Ba2MgSn6 (space group P-3m1), (11-20) surface, 13.9 Å film / r2SCAN / work function: 3.89 eV
cubic Fr2AgGaF6 (space group Fm-3m), Va_Fr (q = 0), calculated in a cell of 30 atoms / r2SCAN / calculated widest gap near the Fermi level: 3.639 eV / calculated gap between filled and empty levels: 0.000 eV
monoclinic Ru5Pt7 (space group Cm), Va_Pt (q = 0) (site 1 of 7), 36-atom supercell, Pt-rich conditions / BEEF-vdW (remark: doubtful: it includes the strain energy of another functional's geometry) / formation energy: 1.10 eV
orthorhombic Sc6PtCu5 (space group Cmmm), H_i (q = 0), calculated in a cell of 36 atoms / HSE03 / density of states within about 0.4 eV of the Fermi level: 0.539 states/eV per atom
Fe2Co4CGe2 (space group I4/mmm), (101) surface, 12.4 Å film / PBEsol (remark: doubtful) / surface energy: 2.10 J/m²
trigonal LaRuSbO6 (space group P312), (11-20) surface, thickness t = 7.9 Å / HSE06 / electron affinity: 4.51 eV
monoclinic ZnMoO4 (space group P2/c), Hg_Zn, substitution level 1/4 / PBEsol / calculated widest gap near the Fermi level: 1.861 eV / calculated gap between filled and empty levels: 1.861 eV [lab value: undoped ZnMoO4 (wolframite, P2/c): band gap = 3.22 eV]
SnO2 (space group Pnma), (001) surface, 5.6 Å film / MACE-MPA-0 (machine-learned potential) / surface energy: 0.69 J/m²